{"formula": "Rb2SeCl4I2", "sg": "I4/m, no. 87", "xc": "r2SCAN", "static permittivity": 8.6}
{"formula": "ZrSrSeO6", "sg": "P312, no. 149", "xc": "r2SCAN", "static permittivity": 13.2}
{"formula": "AgYSeS", "sg": "P3m1, no. 156", "case": "1 + 1 superlattice", "xc": "r2SCAN", "static permittivity": 13.9}
{"formula": "HfZn6O8", "sg": "Fm-3m, no. 225", "xc": "r2SCAN", "static permittivity": 25.0}
{"formula": "orthorhombic AgCNS", "xc": "r2SCAN", "static permittivity": 7.4}
{"formula": "Ca2Rb2AsSb", "sg": "P4mm, no. 99", "xc": "PBEsol", "static permittivity": 12.8}
{"formula": "MgBeSe2", "sg": "I-42d", "xc": "r2SCAN+D3(BJ)-ATM", "static permittivity": 7.5}
{"formula": "TaBa2RbO5", "sg": "Immm, no. 71", "case": "-1.6% biaxial strain in the (010) plane", "xc": "r2SCAN", "remark": "doubtful: two programs disagree under PBEsol", "static permittivity": 22.8}